According to HSE, Cd2Zn5HgS2Te6 (space group Amm2) (remark: doubtful: it includes the strain energy of another functional's geometry) has an energy of mixing from CdHg3STe3 and CdZn3STe3 in the Pmm2 structure of 0.919 meV/atom.